First-principles data

Compound & System & Method & Hole mass (harmonic mean over directions) [m_e] & Energy relative to the unstrained cell [meV/atom] & Shear stress [GPa] \\
\hline
alpha-cristobalite SiO2 & shear strain of +3% between the [001] and [110] directions & rMS-RPBEl & 1.666 & 3.402 & 2.320 \\